compound  symmetry  case  theory  remark  result
HfVO4  -  (001) slab, t_film ≈ 10 Å, surface ∥ parent {110}_tet, Se replacing the outermost O  r²SCAN  doubtful  workfunction 6.2 eV
CaGa2SiN4  I-42m  -  DSH  -  calculated maximum gap around the Fermi energy 3.644 eV; calculated energy gap between occupied and unoccupied states 3.644 eV
Y2Ag2Sn  P4/mbm  (100) face, slab thickness = 7.6 Å  HSE  doubtful: it includes the strain energy of another functional's geometry  E_surf 1.0 J m⁻²
FeCo6Ge  P-6m2  gallium incorporated on the cobalt sublattice (site 1 of 2), 1-in-18 replacement  GGA-PBEsol  -  energy of substitution -0.3 eV
Mg2Cd2ZnS5  Cm  -  r²SCAN  -  volume per atom 23 Å³ per atom
CsKAgSb  P2_1/m  neutral antimony vacancy, 32-atom supercell  BEEF-vdW  doubtful  net spin magnetisation per cell 0.499 μ_B; largest single-site spin moment (m_max) 0.013 μ_B
Zr3Pd4P4  Immm  selenium incorporated on the phosphorus sublattice (8-fold site), 1-in-12 replacement  PET-MAD-S 1.6 (machine-learned potential)  -  energy of substitution 0.4 eV
MgSiSbAs  I2_12_12_1  -  DFT-LDA  -  volume per atom 26 Å³ per atom
Ba2FeTaO6  P4/mmm  neutral oxygen vacancy (next to 2 Fe), 30 atoms per supercell, pure elements as reference  GGA-PBEsol  not the ground state  defect formation energy 3.6 eV
In3AlP2As2  C2  neutral aluminum vacancy, 32-atom supercell  HSE  -  calculated maximum gap around the Fermi energy 1.079 eV; calculated energy gap between occupied and unoccupied states 0.000 eV
Mg3HgTe4  P-43m  -  PET-OMat-S (machine-learned potential)  -  B0 34 GPa
Y3Au2Ag  P4/mmm  neutral Ag vacancy, 24-atom cell  GGA-PBEsol  -  density of states N(E) averaged over approximately EF ± 0.4 eV 0.790 states/eV per atom
CaRuAsF  P4/nmm  (100) face, slab thickness = 4.0 Å  rev-vdW-DF2  -  IP 4.3 eV
Ag7Al3  Pm  cadmium incorporated on the silver sublattice (site 3 of 7), 1-in-28 replacement  r²SCAN  -  density of states N(E) averaged over approximately EF ± 0.4 eV 0.235 states/eV per atom
MgGaAlSe2Te2  P1  S substituting for Se (site 2 of 2), 10% S  CAM-B3LYP  -  calculated maximum gap around the Fermi energy 5.505 eV; calculated energy gap between occupied and unoccupied states 5.505 eV
NbCoP  P31m  neutral niobium vacancy, 27 atoms per supercell, pure elements as reference  r²SCAN+rVV10  -  defect formation energy 1.7 eV